First-principles data

| crystal | case | functional | remark | electronic dielectric constant in the basal plane | electronic dielectric constant along [0001] |
|---|---|---|---|---|---|
| Si,C-codoped wurtzite Al₀.₆₇Sc₀.₃₃N with 8.33% of the cation sites occupied by Si and 8.33% of the anion sites by C | zero stress, one Al₂₈Sc₁₆Si₄C₄N₄₄ special quasirandom structure (SQS) | DFT-r2SCAN | the same calculation in r2SCAN+rVV10 missed its lab check | 5.22 | 5.53 |
| w-Zn₀.₆₇Mg₀.₃₃O with 8.33% La and 4.17% compensating vacancies on the cation sublattice | zero stress, one Zn₂₆Mg₁₆La₄O₄₈ special quasirandom structure (SQS) | DFT (LDA) | the same calculation in r2SCAN+rVV10 missed its lab check | 4.01 | 4.11 |
| calcium- and germanium-codoped wurtzite AlN, with 16.7% and 16.7% of cation sites occupied, respectively | zero stress, one Al₃₂Ca₈Ge₈N₄₈ special quasirandom structure (SQS) | DFT-HSE06 | the same calculation in r2SCAN+rVV10 missed its lab check | 4.51 | 4.62 |
| wurtzite AlN with Be on 4.17% of the cation sites and Ge on 4.17% of the cation sites | stress-free, one quasi-random Al44Be2Ge2N48 cell | DFT (LDA) | the same calculation in r2SCAN+rVV10 missed its lab check | 4.52 | 4.74 |
| Er-doped wurtzite AlN with Er on 50% of cation sites | zero stress, one Al₂₄Er₂₄N₄₈ special quasirandom structure (SQS) | DFT (LDA) | the same calculation in r2SCAN+rVV10 missed its lab check | 5.94 | 6.16 |
| magnesium- and niobium-codoped wurtzite GaN, with 25% and 12.5% of cation sites occupied, respectively | zero stress, one Ga₃₀Mg₁₂Nb₆N₄₈ special quasirandom structure (SQS) | DFT-HSE06 | the same calculation in r2SCAN+rVV10 missed its lab check | 5.34 | 5.52 |
| wurtzite ZnO with Be on 25% of the cation sites | (0001) film at 0% biaxial strain, one quasi-random Zn36Be12O48 cell | DFT-PBEsol | the same calculation in r2SCAN+rVV10 missed its lab check | 4.31 | 4.41 |
| Yb-doped wurtzite AlN with Yb on 4.17% of cation sites | zero stress, one Al₄₆Yb₂N₄₈ special quasirandom structure (SQS) | DFT (LDA) | the same calculation in r2SCAN+rVV10 missed its lab check | 4.59 | 4.79 |
| wurtzite GaN with Ca on 16.7% of the cation sites and Ta on 8.33% of the cation sites | stress-free, one quasi-random Ga36Ca8Ta4N48 cell | DFT-r2SCAN | the same calculation in r2SCAN+rVV10 missed its lab check | 5.75 | 5.85 |
| wurtzite AlN with Zn on 16.7% of the cation sites and Zr on 16.7% of the cation sites | (0001) film at -2% biaxial strain, one quasi-random Al32Zn8Zr8N48 cell | DFT-r2SCAN | the same calculation in r2SCAN+rVV10 missed its lab check | 5.21 | 5.42 |
| Gd-doped wurtzite GaN with Gd on 33.3% of cation sites | (0001) film, +1% biaxial strain, one Ga₃₂Gd₁₆N₄₈ SQS | r2SCAN+rVV10 | this method missed its lab check | 6.31 | 6.30 |
| wurtzite GaN with In on 33.3% of the cation sites | (0001) film at -1% biaxial strain, one quasi-random Ga32In16N48 cell | DFT-r2SCAN | the same calculation in r2SCAN+rVV10 missed its lab check | 6.04 | 6.32 |
| wurtzite GaN with Sc on 16.7% of the cation sites | (0001) film at 0% biaxial strain, one quasi-random Ga40Sc8N48 cell | r2SCAN+rVV10 | this method missed its lab check | 5.59 | 5.75 |
| w-AlN with 6.25% Zr and 2.08% compensating vacancies on the cation sublattice | zero stress, one Al₄₄Zr₃N₄₈ special quasirandom structure (SQS) | DFT-PBEsol | the same calculation in r2SCAN+rVV10 missed its lab check | 4.83 | 5.10 |
| zinc- and titanium-codoped wurtzite GaN, with 8.33% and 8.33% of cation sites occupied, respectively | (0001) film, +2% biaxial strain, one Ga₄₀Zn₄Ti₄N₄₈ SQS | DFT-PBEsol | the same calculation in r2SCAN+rVV10 missed its lab check | 6.46 | 6.74 |
| wurtzite AlN with Y on 33.3% of the cation sites | (0001) film at 0% biaxial strain, one quasi-random Al32Y16N48 cell | DFT-PBEsol | the same calculation in r2SCAN+rVV10 missed its lab check | 5.67 | 5.78 |
| B-doped wurtzite GaN with B on 12.5% of cation sites | zero stress, one Ga₄₂B₆N₄₈ special quasirandom structure (SQS) | DFT-HSE06 | the same calculation in r2SCAN+rVV10 missed its lab check | 5.09 | 5.25 |
| wurtzite AlN with B on 16.7% of the cation sites | (0001) film at +1% biaxial strain, one quasi-random Al40B8N48 cell | DFT-PBEsol | the same calculation in r2SCAN+rVV10 missed its lab check | 4.73 | 4.90 |
| In-doped wurtzite Al₀.₇₅Sc₀.₂₅N with In on 16.7% of cation sites | zero stress, one Al₂₈Sc₁₂In₈N₄₈ special quasirandom structure (SQS) | DFT-HSE06 | the same calculation in r2SCAN+rVV10 missed its lab check | 4.89 | 5.10 |
| zinc- and germanium-codoped wurtzite AlN, with 25% and 25% of cation sites occupied, respectively | zero stress, one Al₂₄Zn₁₂Ge₁₂N₄₈ special quasirandom structure (SQS) | DFT (LDA) | the same calculation in r2SCAN+rVV10 missed its lab check | 5.31 | 5.53 |
| Sc-doped wurtzite GaN with Sc on 20.8% of cation sites | zero stress, one Ga₃₈Sc₁₀N₄₈ special quasirandom structure (SQS) | DFT (LDA) | the same calculation in r2SCAN+rVV10 missed its lab check | 5.99 | 6.15 |
| boron- and lanthanum-codoped wurtzite AlN, with 4.17% and 4.17% of cation sites occupied, respectively | zero stress, one Al₄₄B₂La₂N₄₈ special quasirandom structure (SQS) | DFT-r2SCAN | the same calculation in r2SCAN+rVV10 missed its lab check | 4.48 | 4.62 |
| wurtzite GaN with Ca on 12.5% of the cation sites and Hf on 12.5% of the cation sites | stress-free, one quasi-random Ga36Ca6Hf6N48 cell | DFT-r2SCAN | the same calculation in r2SCAN+rVV10 missed its lab check | 5.70 | 5.87 |
| gallium- and lanthanum-codoped wurtzite AlN, with 16.7% and 16.7% of cation sites occupied, respectively | zero stress, one Al₃₂Ga₈La₈N₄₈ special quasirandom structure (SQS) | DFT-HSE06 | the same calculation in r2SCAN+rVV10 missed its lab check | 5.10 | 5.16 |
| calcium- and zirconium-codoped wurtzite GaN, with 8.33% and 8.33% of cation sites occupied, respectively | (0001) film, 0% biaxial strain, one Ga₄₀Ca₄Zr₄N₄₈ SQS | r2SCAN+rVV10 | this method missed its lab check | 5.73 | 5.90 |
| w-AlN with 6.25% Zr and 2.08% compensating vacancies on the cation sublattice | (0001) film, +1% biaxial strain, one Al₄₄Zr₃N₄₈ SQS | DFT (LDA) | the same calculation in r2SCAN+rVV10 missed its lab check | 4.77 | 5.02 |
| zinc- and tantalum-codoped wurtzite GaN, with 33.3% and 16.7% of cation sites occupied, respectively | zero stress, one Ga₂₄Zn₁₆Ta₈N₄₈ special quasirandom structure (SQS) | DFT-r2SCAN | the same calculation in r2SCAN+rVV10 missed its lab check | 6.22 | 6.55 |
| magnesium- and tantalum-codoped wurtzite AlN, with 33.3% and 16.7% of cation sites occupied, respectively | zero stress, one Al₂₄Mg₁₆Ta₈N₄₈ special quasirandom structure (SQS) | r2SCAN+rVV10 | this method missed its lab check | 4.95 | 5.39 |
| Al₀.₆₇Sc₀.₃₃N:As (wurtzite, 4.17% of anion sites substituted) | zero stress, one Al₃₂Sc₁₆N₄₆As₂ special quasirandom structure (SQS) | r2SCAN+rVV10 | this method missed its lab check | 5.21 | 5.61 |
| La-doped wurtzite Al₀.₆₇Sc₀.₃₃N with La on 16.7% of cation sites | (0001) film, -1% biaxial strain, one Al₂₄Sc₁₆La₈N₄₈ SQS | r2SCAN+rVV10 | this method missed its lab check | 5.85 | 5.95 |
| wurtzite AlN with Mg on 25% of the cation sites and W on 8.33% of the cation sites | stress-free, one quasi-random Al32Mg12W4N48 cell | DFT (LDA) | the same calculation in r2SCAN+rVV10 missed its lab check; the gap is narrow, which makes responses unsure | 5.60 | 5.85 |
| Gd-doped wurtzite AlN with Gd on 16.7% of cation sites | (0001) film, +2% biaxial strain, one Al₄₀Gd₈N₄₈ SQS | DFT-PBEsol | the same calculation in r2SCAN+rVV10 missed its lab check | 5.31 | 5.46 |